DFT results

Ca1 N6 Zr5, (010) film, around 15 Å thick, {110} surface in the parent cubic setting, substitutional As on the outermost N sites | MS-B86bl | mean density of states in a window of roughly ±0.2 eV centred on EF: 0.362 states/eV per atom
(112̄0)-oriented La2 Pt1 Se1 surface (#194), film thickness 8.2 Å | vdW-DF2 | workfunction: 3.46 eV
Co3 Fe1 Ni2 (#12) | PBEsol (remark: without LO-TO splitting) | highest optical phonon frequency at Γ: 295 cm⁻¹
Ba2 O5 W1 (#62), silver atom occupying a tungsten lattice site (Ag(W)), sublattice concentration 1/4 | optB88-vdW | total spin moment per cell: 1 Bohr magnetons | highest spin moment of any atom: 0.270 Bohr magnetons
Ca5 Ga2 In1 (#140) | r2SCAN | a-axis lattice constant: 8.060 Å | length of lattice vector c: 14.98 Å
ZnMoO4 (P2/c), Mn substituting for Zn, 1 in 4 | PBEsol | total spin moment per cell: 5 Bohr magnetons | highest spin moment of any atom: 3.866 Bohr magnetons
F1 Pb3 Sr5 (#69), antimony atom occupying a lead lattice site (Sb(Pb)) (9-fold site), sublattice concentration 1/12 | PBEsol | energy of substitution: -1.23 eV
(112̄0)-oriented Cl6 Li1 Rb1 Te1 surface (#149), film thickness 9.9 Å | HSE06 | average nearest-neighbour interatomic distance: 2.458 Å | slab thickness between the outermost nuclei: 11.86 Å | minimum distance between any two atoms: 2.189 Å
Al3 Ca2 Cu7 (#10) | r2SCAN | a-axis lattice constant: 5.182 Å | unit cell dimension b: 4.095 Å | length of lattice vector c: 8.891 Å
stibnite antimony(III) sulfide (#62), platinum atom occupying an antimony lattice site (Pt(Sb)) (3-fold site), sublattice concentration 1/16 | LDA (remark: doubtful: it includes the strain energy of another functional's geometry) | energy of substitution: 0.81 eV
Y2Sc4AlN7 (R-3m), neutral Y vacancy, 42-atom cell | HSE06 | calculated widest gap in the density of states around EF: 1.175 eV | calculated HOMO-LUMO energy gap ΔEHL: 0.000 eV | highest spin moment of any atom: 0.145 Bohr magnetons
MgSc2Br6 (C2/m), neutral Sc vacancy, 27-atom cell | LDA | mean density of states in a window of roughly ±0.4 eV centred on EF: 0.447 states/eV per atom
C1 N3 Nb2 Ta6 (#10) | r²SCAN+D3(BJ)-ATM | mean density of states in a window of roughly ±0.4 eV centred on EF: 0.397 states/eV per atom
(100)-oriented Ba1 Pd1 Sr3 surface (#107), film thickness 9.1 Å | r2SCAN | surface formation energy: 0.39 J/m²
Zr6FeSn2 (P-62m) | r²SCAN+rVV10 | heat of formation: -0.40 eV per atom
Cd3 Mg3 S5 Te1 (#8), arsenic atom occupying a sulfur lattice site (As(S)) (site 3 of 5), sublattice concentration 1/15 | HSE06 (remark: doubtful) | total spin moment per cell: 0.000 Bohr magnetons | highest spin moment of any atom: 0.149 Bohr magnetons
Au1 Ca2 Mg1 (#123) | r²SCAN+SOC | calculated E_gap: 0.00 eV
In2 Te1 (#12) | PBEsol | mean density of states in a window of roughly ±0.2 eV centred on EF: 0.410 states/eV per atom
Ga2Se5 (C2/m), sheet, 1 layer | r²SCAN+D4 | CBM depth below vacuum: 3.85 eV
Hf2SnGeO8 (Cmm2) | HSE06 | calculated widest gap in the density of states around EF: 4.365 eV | calculated HOMO-LUMO energy gap ΔEHL: 4.365 eV
(001)-oriented Cr1 O4 U1 surface (#14), film thickness 8.0 Å | PBEsol (remark: doubtful) | mean density of states in a window of roughly ±0.2 eV centred on EF: 0.708 states/eV per atom | spin polarization near EF: 99.96 %
Al2 Ca2 Ga1 (#12) | r2SCAN | volume per atom: 24.1 A^3/atom
Ga1 Ni6 Zn8 (#148) | HSE12s | mean density of states in a window of roughly ±0.4 eV centred on EF: 0.355 states/eV per atom
L12 triiron aluminide, palladium atom occupying an iron lattice site (Pd(Fe)), doped with 4.17% palladium | r2SCAN | mean density of states in a window of roughly ±0.4 eV centred on EF: 0.472 states/eV per atom | spin polarization near EF: -43.90 % | total spin moment per cell: 55.93 Bohr magnetons | highest spin moment of any atom: 2.607 Bohr magnetons
(100)-oriented Ni2 Pd1 Ti2 surface (#127), film thickness 10.1 Å | PBEsol | mean density of states in a window of roughly ±0.2 eV centred on EF: 0.821 states/eV per atom
(101̄1)-oriented C1 Hf2 surface (#166), film thickness 11.1 Å | r2SCAN | workfunction: 3.25 eV
Al1 Sb1 Se4 (#12), neutral native selenium interstitial (Seᵢ), 36-atom simulation cell | rVV10 | mean density of states in a window of roughly ±0.4 eV centred on EF: 0.400 states/eV per atom
Cd4 S1 Te5 Zn2 (#1), gallium atom occupying a zinc lattice site (Ga(Zn)) (site 1 of 2), sublattice concentration 1/6 | HSE06 | energy of substitution: 1.31 eV
Al2 As2 In1 P1 (#156), silicon atom occupying an aluminum lattice site (Si(Al)) (site 4 of 4), sublattice concentration 1/16 | r2SCAN (remark: doubtful: the moment doesn't fit the electron count, so bands are partly filled on this k-mesh) | total spin moment per cell: 0.556 Bohr magnetons | highest spin moment of any atom: 0.103 Bohr magnetons
ordered HfSe₁.₇₅Te₀.₂₅ (#156), neutral vacant selenium site (Va(Se)) (site 7 of 7), 36-atom supercell, referenced to the pure elements | rev-vdW-DF2 | formation enthalpy: 3.69 eV
Nb1 Pd2 Pt4 (#12) | r2SCAN | heat of formation: -0.41 eV per atom
ZrAu (P4/mmm), Ag substituting for Au, 1 in 16 | HISS | mean density of states in a window of roughly ±0.4 eV centred on EF: 0.829 states/eV per atom